First-principles data

At the r2SCAN level, cubic Sc₂Pd₂O₇ (space group No. 227) (600 K) shows a frequency below which heat is carried in 100 nm grains (50%) of 87 cm-1 and a frequency below which heat is carried in 100 nm grains (90%) of 265 cm-1. According to r2SCAN, triclinic NaSi₃BO₈ (space group No. 2) (remark: without LO-TO splitting) has a top optical phonon of 1176 cm-1. According to HSE06+SOC, electrons in the conduction band of tetragonal TiSr₂O₃F₂ (space group No. 129) has a highest power factor over relaxation time (300 K) of 7.5 ×10¹⁰ W/(m K² s), a highest power factor over relaxation time (600 K) of 14 ×10¹⁰ W/(m K² s) and a highest power factor over relaxation time (900 K) of 20 ×10¹⁰ W/(m K² s). According to r²SCAN+rVV10, Pd2Te3 (space group P-3m1) has a highest phonon frequency of 174 cm-1, a mean phonon frequency of 111 cm-1, a Debye temperature of the mean phonon frequency of 213 K, a widest phonon gap of 0 cm-1, a zero point energy of 20.7 meV/atom and an isochoric specific heat at 298 K of 0.204 J/(g K). According to r²SCAN+SOC, electrons in Ag2CuPTe4 (space group I-4) (remark: The undoped crystal's own electrons and holes change the coefficient by 10 μV/K or more up to 10¹⁹ per cm³ at 300 K, up to 10²⁰ at 600 K and up to 10²⁰ at 900 K, and the second set's often at heavier doping and lower temperature too. Those values, of which some even have their sign reversed, hang on the overlap, and on giving electrons and holes the same relaxation time. r2SCAN can close a real gap. HSE06 gives these bands a gap of 0.37 eV) has a highest power factor over relaxation time (300 K) of 4.6 ×10¹⁰ W/(m K² s), a highest power factor over relaxation time (600 K) of 15 ×10¹⁰ W/(m K² s) and a highest power factor over relaxation time (900 K) of 22 ×10¹⁰ W/(m K² s). According to r2SCAN, cubic IrZnBa₂O₆ (space group No. 225) (300 K) has a median free path (heat carriers) of 17 nm, a median speed (heat carriers) of 2.6 km/s and a median lifetime (heat carriers) of 6.6 ps. At the r²SCAN+rVV10 level, trigonal Al₂Mg₂S₅ (space group No. 164) shows an isochoric specific heat at 298 K of 0.734 J/(g K). According to r2SCAN, alpha-lithium aluminum hexahydride has a rms displacement along one axis at 0 K (Li) of 0.094 Å, a rms displacement along one axis at 0 K (Al) of 0.055 Å and a rms displacement along one axis at 0 K (H) of 0.140 Å.